{"formula": "Ni", "sg": "No. 225", "case": "I interstitial migration, ferromagnetic, at rest I takes a site of Ni and pushes that atom out, at the highest saddle for diffusion in three dimensions, I next to 8 Ni, host Ni displaced off the lattice sites", "xc": "RPBE", "closest I-Ni contact [Å]": 2.24, "I–vacancy distance (vacancy on the nearest ideal Ni site) [Å]": 1.41, "I jump distance [Å]": 2.18}